Simulation summary

Q: What does GFN1-xTB (tight binding) give for Sb substituting for Sn in Si5Ge4Sn [C2] (16.7% Sb)?
A: The computed energy gap between occupied and unoccupied states is 0.000 eV.

Task: estimate the v2-sregTM result for BaScB₂O₆ [R3̄].
Answer: mean density of states in a window of roughly ±0.4 eV centred on E_F 0.448 states/eV per atom